Calculated properties

According to r2SCAN, S2 Te1 Zn3 (space group Cc) has a volume of 22 Å³ per atom.